O at the B position in AlB2-type MoB2 (1 in 16) was studied in LDA, where its density of electronic states g(E) within roughly 0.4 eV on either side of the Fermi level equals 0.462 states/eV per atom.

Within GGA-PBE, S at the C position (next to 6 Mo) in hexagonal WMo3C4 (space group P63/mmc, No. 194) (1 in 16) is found to have a density of electronic states g(E) within roughly 0.4 eV on either side of the Fermi level of 0.327 states/eV per atom.